* ZnSe in R3m: r2SCAN+D4+SOC (remark: doubtful: it includes the strain energy of another functional's geometry) formation energy -0.83 eV per atom; vs expt.: ZnSe (zincblende, F-43m): formation enthalpy -163.2 kJ/mol (300 K)
* BaGeOsO$_{6}$ in P312: DFT (PBEsol) formation energy -1.78 eV per atom
* Ti3VTe8 in R-3m: vdW-DF-cx (remark: doubtful: it includes the strain energy of another functional's geometry) formation energy -0.60 eV per atom
* In$_{2}$TaNbO$_{8}$ in P2: r2SCAN+rVV10 (remark: doubtful: it includes the strain energy of another functional's geometry) formation energy -2.60 eV per atom
* CaAg2S2 in P-3m1: DFT (PBEsol) formation energy -0.90 eV per atom
* IrPt$_{7}$Ni$_{2}$ in Cm: DFT (PBEsol) formation energy 0.01 eV per atom
* NiAg$_{2}$Cu$_{4}$ in Cm: DFT-LDA (remark: doubtful: it includes the strain energy of another functional's geometry) formation energy 0.12 eV per atom
* AgCu$_{3}$Au$_{4}$Sn$_{4}$ in C2/m: DFT (PBEsol) formation energy -0.11 eV per atom
* Mg$_{3}$LuSc$_{2}$N$_{3}$O$_{3}$ in C2/m: DFT (PBEsol) formation energy -2.30 eV per atom
* FePt2Pd2Ni3 in P2/m: AM05 (remark: doubtful: it includes the strain energy of another functional's geometry) formation energy -0.01 eV per atom
* InAl$_{4}$P$_{4}$As in Imm2: HSE06 hybrid DFT formation energy -0.63 eV per atom
* In$_{6}$Ga$_{4}$AsP$_{5}$Sb$_{4}$ in C2: PET-OMat-S (machine-learned potential) formation energy -0.17 eV per atom
* Y$_{2}$PbTe$_{4}$ in C2/m: MACE-MPA-0 (machine-learned potential) formation energy -1.15 eV per atom
* Hf2Nb2SeS3Te4 in P1: MACE-MPA-0 (machine-learned potential) (remark: doubtful: it includes the strain energy of another functional's geometry) formation energy -0.92 eV per atom
* AlZrTaO$_{6}$ in P4$_{2}$nm: DFT (PBEsol) formation energy -3.11 eV per atom
* Ta$_{5}$Pt in Cmmm: r2SCAN meta-GGA formation energy -0.25 eV per atom
* MgNbRuAl in F-43m: r2SCAN+rVV10 (remark: doubtful: it includes the strain energy of another functional's geometry) formation energy -0.37 eV per atom
* Ge4Se5O3 in P1: r2SCAN meta-GGA formation energy -0.74 eV per atom
* Mg2Cd3Se2Te3 in Cm: r2SCAN+SOC (remark: doubtful: it includes the strain energy of another functional's geometry) formation energy -0.87 eV per atom
* Nb$_{4}$Ru$_{8}$LiIn$_{3}$ in Pm$\bar{3}$m: r2SCAN meta-GGA formation energy -0.29 eV per atom
* BaSrAg$_{2}$Zn$_{2}$ in P$\bar{3}$m1: r2SCAN meta-GGA formation energy -0.26 eV per atom
* Mg$_{2}$CdHgTe$_{4}$ in I$\bar{4}$: DFT (PBEsol) formation energy -0.53 eV per atom
* SrS$_{3}$ in Aea2: LAK formation energy -1.27 eV per atom
* Rb$_{2}$HgGeSe$_{4}$ in I$\bar{4}$2m: HSE06 hybrid DFT (remark: doubtful: it includes the strain energy of another functional's geometry) formation energy -0.79 eV per atom
* AuCu$_{2}$Zn in Pmm2: vdW-DF-C09 (remark: doubtful: it includes the strain energy of another functional's geometry) formation energy -0.10 eV per atom
* ScAu$_{3}$O$_{6}$ in P$\bar{1}$: r2SCAN+rVV10 (remark: doubtful: it includes the strain energy of another functional's geometry) formation energy -1.12 eV per atom
* LaPtSbO$_{6}$ in P312: r2SCAN+rVV10 (remark: doubtful: it includes the strain energy of another functional's geometry) formation energy -2.00 eV per atom
* Li$_{4}$SSe in P4/mmm: DFT-LDA (remark: doubtful: it includes the strain energy of another functional's geometry) formation energy -1.37 eV per atom
* Hf$_{3}$Zr$_{3}$GaBi$_{2}$ in P$\bar{6}$2m: HSE06 hybrid DFT formation energy -0.51 eV per atom
* Li2ThBr6 in P-31m, sheet, 1 layer: rVV10 formation energy -1.87 eV per atom
* La$_{3}$Rh$_{2}$Ga$_{3}$ in P$\bar{6}$2m: SevenNet-0 (machine-learned potential) formation energy -0.72 eV per atom
* LaYRu$_{2}$Pb$_{2}$Si$_{2}$ in P$\bar{1}$: PET-OMat-S (machine-learned potential) formation energy -0.60 eV per atom